With DFT-r2SCAN, we obtain for indium(III) nitride (P6_3mc) a shear modulus μ of 56 GPa and an elastic modulus of 148 GPa.
Calculations on CoIr4 (I4/m) with DFT-r2SCAN yield a heat of formation of 0.01 eV/atom.